Mo4V3 [No. 139] was studied in vdW-DF, where its near-Fermi-level density of states (DOS, window half-width ≈ 0.2 eV) equals 0.628 states/eV per atom.

Within HISS, IrLaSi2 [No. 63] is found to have a near-Fermi-level density of states (DOS, window half-width ≈ 0.2 eV) of 0.371 states/eV per atom.

TaWN2 [Imm2] was studied in BEEF-vdW, where its near-Fermi-level density of states (DOS, window half-width ≈ 0.2 eV) equals 0.372 states/eV per atom.

ε-Ag3Sn [Pmmn] was studied in vdW-DF-C09, where its near-Fermi-level density of states (DOS, window half-width ≈ 0.2 eV) equals 0.283 states/eV per atom.

Within PBEsol, Al5Co2CuPtRu [No. 8] (under uniaxial strain of +3% in the [010] direction, other dimensions fixed) is found to have a near-Fermi-level density of states (DOS, window half-width ≈ 0.2 eV) of 0.637 states/eV per atom, an E_strained − E_unstrained of 10.04 meV atom⁻¹ and an applied uniaxial stress (σ > 0 for tension) of 7.636 GPa.

Mg5RhCu [P4/mmm] (on the lattice of Mg5RhAg) was studied in r2SCAN+SOC, where its near-Fermi-level density of states (DOS, window half-width ≈ 0.2 eV) equals 0.405 states/eV per atom.

Within r²SCAN, C4HfSiTa2 [No. 156] (in the HfTi2SiC4 lattice) is found to have a near-Fermi-level density of states (DOS, window half-width ≈ 0.2 eV) of 0.165 states/eV per atom.

InMg4Pt3 [No. 123] was studied in LDA, where its near-Fermi-level density of states (DOS, window half-width ≈ 0.2 eV) equals 0.318 states/eV per atom.

VBSe [R-3m] (on the lattice of NbBSe) was studied in r2SCAN+rVV10, where its near-Fermi-level density of states (DOS, window half-width ≈ 0.2 eV) equals 0.314 states/eV per atom.

Within PBEsol, Mo5W4 [P-3m1] is found to have a near-Fermi-level density of states (DOS, window half-width ≈ 0.2 eV) of 0.522 states/eV per atom.

Within MS0, Ga5IrU [No. 123] is found to have a near-Fermi-level density of states (DOS, window half-width ≈ 0.2 eV) of 0.499 states/eV per atom.

Ba2Bi5Sn [No. 107] was studied in BLYP, where its near-Fermi-level density of states (DOS, window half-width ≈ 0.2 eV) equals 0.463 states/eV per atom.

Within PBEsol, B2Mn4TaTi [No. 38] (+0.8% uniaxial strain parallel to [100]) is found to have a near-Fermi-level density of states (DOS, window half-width ≈ 0.2 eV) of 0.878 states/eV per atom, a spin polarization around the Fermi energy of -11.91 %, a maximum spin magnetic moment on a single atom of 0.290 μ_B, an E_strained − E_unstrained of 0.814 meV atom⁻¹ and an applied uniaxial stress (σ > 0 for tension) of 3.304 GPa.

Pd6Se [No. 166] was studied in WC, where its near-Fermi-level density of states (DOS, window half-width ≈ 0.2 eV) equals 0.807 states/eV per atom.

Co4Ni2PdPt [No. 65] (at 10 gigapascals) was studied in PBEsol+SOC, where its near-Fermi-level density of states (DOS, window half-width ≈ 0.2 eV) equals 1.090 states/eV per atom, its maximum spin magnetic moment on a single atom equals 1.693 μ_B and its largest magnitude of the atomic orbital moment μ_L equals 0.075 μ_B.

Within TM, Y3PdZn2 [P4/mmm] (+2.4% uniaxial strain along [001], other dimensions held) is found to have a near-Fermi-level density of states (DOS, window half-width ≈ 0.2 eV) of 0.735 states/eV per atom.

Within MS1, NbPt2Al [Fm-3m] (on the lattice of NbRu2Al) is found to have a near-Fermi-level density of states (DOS, window half-width ≈ 0.2 eV) of 0.707 states/eV per atom and a Fermi-surface average of v_F of 4.991 10⁵ m/s.

2H-NbSe2 (+4.5% uniaxial strain parallel to [1-100]) was studied in MS-B86bl, where its near-Fermi-level density of states (DOS, window half-width ≈ 0.2 eV) equals 0.935 states/eV per atom.

Within OFR2, Au2CoIn2 [No. 156] is found to have a near-Fermi-level density of states (DOS, window half-width ≈ 0.2 eV) of 0.600 states/eV per atom, a spin polarization around the Fermi energy of -37.27 % and a maximum spin magnetic moment on a single atom of 1.268 μ_B.

NbIr [P4/mmm] was studied in HSE12s, where its near-Fermi-level density of states (DOS, window half-width ≈ 0.2 eV) equals 0.593 states/eV per atom and its Fermi-surface average of v_F equals 8.527 10⁵ m/s.

CrMo5 [No. 12] (+1% uniaxial strain parallel to [010]) was studied in r²SCAN, where its near-Fermi-level density of states (DOS, window half-width ≈ 0.2 eV) equals 0.584 states/eV per atom, its E_strained − E_unstrained equals 1.805 meV atom⁻¹ and its applied uniaxial stress (σ > 0 for tension) equals 4.012 GPa.

Ni4GaSn2Sb [I4/mmm] was studied in HSE06 (remark: doubtful: the k-mesh, or the interpolation on it, may be too coarse), where its near-Fermi-level density of states (DOS, window half-width ≈ 0.2 eV) equals 0.529 states/eV per atom.

Pt3SSe2Te3 [No. 156] was studied in HSE06, where its near-Fermi-level density of states (DOS, window half-width ≈ 0.2 eV) equals 0.182 states/eV per atom.

Within BLYP, CaIrAu [Imma] is found to have a near-Fermi-level density of states (DOS, window half-width ≈ 0.2 eV) of 0.800 states/eV per atom.